Computed values

GGA-PBEsol gives La<sub>2</sub>Y<sub>6</sub>Ge<sub>3</sub>Se<sub>5</sub> [R-3m] an average volume per atom of 25.1 Å³ per atom.
Stillinger-Weber (force field) gives Cd<sub>2</sub>Zn<sub>3</sub>HgS<sub>5</sub>Te [P1] a polycrystalline transverse sound velocity of 2.439 km/s and a θ<sub>D</sub> from elastic constants of 282.8 K.
r²SCAN predicts that Ag<sub>4</sub>Al<sub>3</sub>(100) surface [Immm] (t<sub>film</sub> = 7.6 Å) has a surface energy of 1.03 J/m².
HSE gives Sc at the Ba position (ScBa) in Ba<sub>2</sub>LaTaO<sub>6</sub> [R-3] (substituted fraction x = 1/8) an a-axis length of 6.117 angstrom, a c-axis length of 14.65 angstrom, an average of the 3 shortest interatomic distances from the doping site of 2.155 angstrom and a volume change per atom of -1.700 %.
SevenNet-0 (machine-learned potential) predicts that La at the Sr position (LaSr) in SrCuAs [I4<sub>1</sub>md] (substituted fraction x = 1/10) has a ΔE<sub>sub</sub> of -0.74 eV.
r²SCAN predicts that the (110) surface of SnPtGe [F-43m] (8.8 Å film) has a surface energy of 0.67 J/m².
r²SCAN predicts that ZrTiVN<sub>4</sub> [Cmc2<sub>1</sub>] has an average volume per atom of 10.1 Å³ per atom.
PET-OMat-S (machine-learned potential) gives Nb<sub>2</sub>TiVO<sub>8</sub>(100) surface [Imm2] (t<sub>film</sub> = 10.0 Å) (remark: doubtful: a label or description may not fit the structure that was computed) a surface energy of 0.54 J/m².